Computed values

a free-standing (110) film of 6 cation layers cut from tetragonal (P42/nmc) ZrO2 (indexed on a 3.6 × 3.6 × 5.2 Å cell, with 1 HCl taken up on each face per 26 Å² cell) was studied in HSE06 on r2SCAN+rVV10 geometries (remark: not checked against measurements; the bare film is only metastable; it may have no barrier to the lower form; sensitive to the arrangement of H; only metastable), where its change in ionisation energy from the bare film (from the bulk band edge, mean of both faces) equals -0.27 eV.
a substrate-free Hf0.5Zr0.5O2 film with a thickness of 8 cation layers, cut parallel to the (010) plane of the polar Pca21 crystal (polar axis c, Hf and Zr in alternate planes, with 2 H2O taken up on each face per 27 Å² cell) was studied in HSE06 on r2SCAN+rVV10 geometries (remark: not checked against measurements; sensitive to the arrangement of H), where its change in ionisation energy from the bare film (from the bulk band edge, mean of both faces) equals -0.44 eV.
a free-standing (100) film of 6 cation layers cut from polar orthorhombic (Pca21) HfO2 (polar axis c, with 3 H2O taken up on each face per 25 Å² cell) was studied in HSE06 on r2SCAN+rVV10 geometries (remark: not checked against measurements; the bare film is only metastable; some molecules are loosely bound and turn easily; sensitive to the arrangement of H), where its change in ionisation energy from the bare film (from the bulk band edge, mean of both faces) equals -1.61 eV.